r2SCAN+rVV10 gives Ac2SiBr2 [P-3m1] a dE_g/dP of -46.4 meV/GPa, a theoretical volume deformation potential of the band gap a<sub>V</sub> of 0.99 eV, a theoretical hydrostatic deformation potential of the lowest direct gap (dE/d ln V) of 0.91 eV and a bulk modulus of 21.3 GPa.
Experimentally, BaO (rock salt, Fm-3m) has a bulk modulus of 72 GPa (280 K, adiabatic, Hill average of single-crystal constants, ultrasonic pulse). r2SCAN+rVV10 predicts that BaO [P63/mmc] has a dE_g/dP of 3.1 meV/GPa, a theoretical volume deformation potential of the band gap a<sub>V</sub> of -0.20 eV, a theoretical hydrostatic deformation potential of the lowest direct gap (dE/d ln V) of -0.28 eV and a bulk modulus of 63.0 GPa.